Simulation summary

According to r²SCAN, InAl3PSb3 (Pmm2) has a longitudinal speed of sound in a polycrystal of 4.836 km/s, a transverse speed of sound in a polycrystal of 2.721 km/s and an elastic Debye temperature of 295.9 K.

At the PET-OMat-S (machine-learned potential) level, ErNiSb (F-43m) (on the lattice of ErNiBi) shows a longitudinal speed of sound in a polycrystal of 4.024 km/s, a transverse speed of sound in a polycrystal of 2.457 km/s and an elastic Debye temperature of 287.0 K.